Computed values

RuOF4(ads) → RuOF3(ads) + F(ads) on Ru(0001) at a NH precoverage of 7.9 nm⁻², 1.02 nm² cell by rev-vdW-DF2 (remark: this method missed its lab check on clean surfaces' barriers; the barrier may be too high, as the path starts above the reactants' lowest state; the layer rearranges into a higher form than its reference, and a lower one may exist) → Ea,app (from the gas-phase reactant) -3.49 eV, difference in gas-referenced transition-state energy between the covered and clean surfaces (covered − clean) 0.87 eV
the reaction MoO2I2* → MoO2I* + I* on Mo(110) precovered with 10.7 CO per nm², 1.12 nm² cell by rev-vdW-DF2 (remark: this method missed its lab check on clean surfaces' barriers; the barrier may be too high, as the path starts above the reactants' lowest state; the saddle has no imaginary mode on a rigid slab; the layer rearranges into a higher form than its reference, and a lower one may exist) → Ea,app (from the gas-phase reactant) -0.44 eV, difference in gas-referenced transition-state energy between the covered and clean surfaces (covered − clean) 5.49 eV